Formula	Symmetry	Case	Theory	Remark	Enthalpy difference with respect to the B1 phase [meV/atom]
wurtzite InSb	-	P = 1 GPa	RPA@r2SCAN	-	-99.07
GeSe	P6_3/mmc	P = 2 GPa	SCAN	doubtful: it includes the strain energy of another functional's geometry	89.77